Computed values

According to DFT-r2SCAN, silica (P3121) (α-quartz type, under purely uniaxial tensile stress along [10-11]) (remark: the indices depend on the axes' setting, which may be turned 180° about c from the usual one) has a length of the most stretched Si–O bond at 10% tensile strain of 1.635 Å, a length of the most stretched Si–O bond at 12.5% tensile strain of 1.649 Å, a length of the most stretched Si–O bond at 15% tensile strain of 1.666 Å, a length of the most stretched Si–O bond at 17.5% tensile strain of 1.686 Å, a length of the most stretched Si–O bond at 20% tensile strain of 1.709 Å and a length of the most stretched Si–O bond at 22.5% tensile strain of 1.735 Å.
At the RPA@PBEsol//r2SCAN+rVV10 level, NH3 adsorbed on bare Si0.5Ge0.5(100), with buckled dimers (p(2×2)) (coverage 0.82 per nm², intact) (remark: this method missed its lab check; one random arrangement of the alloy) shows an adsorption energy (negative if bound) of -1.44 eV.